Calculated properties

Within LDA, InS (P-6m2) is found to have a minimum optical phonon frequency ω_min at the Γ point (imaginary modes negative) of 23.79 1/cm. LuIn3 (Pm-3m) was studied in r2SCAN, where its minimum optical phonon frequency ω_min at the Γ point (imaginary modes negative) equals 85.03 1/cm. PbGeP2 (P3m1) was studied in PBE+D3(BJ), where its minimum optical phonon frequency ω_min at the Γ point (imaginary modes negative) equals 44.27 1/cm. Within GFN1-xTB (tight binding), InGaP2 (P3m1) (-2.4% biaxial strain in the (0001) plane) is found to have a minimum optical phonon frequency ω_min at the Γ point (imaginary modes negative) of 51.46 1/cm. CdZnSSe (R3m) (+0.5% biaxial strain in the (0001) plane) was studied in PBEsol, where its minimum optical phonon frequency ω_min at the Γ point (imaginary modes negative) equals 45.77 1/cm. Within PET-OMAD-S (machine-learned potential), Hf3ZrCN3 (Pm) is found to have a minimum optical phonon frequency ω_min at the Γ point (imaginary modes negative) of 124.2 1/cm. Within LDA, GeTiO3 (Pm-3m) is found to have a minimum optical phonon frequency ω_min at the Γ point (imaginary modes negative) of -245.0 1/cm, a mean high-frequency relative permittivity of 9.689, a polarization-averaged long-wavelength refractive index of 3.113 and a ne − no of 0.000. zinc-blende SiGe (F-43m) (-1.5% biaxial strain in the (001) plane) was studied in PBE, where its minimum optical phonon frequency ω_min at the Γ point (imaginary modes negative) equals 406.2 1/cm.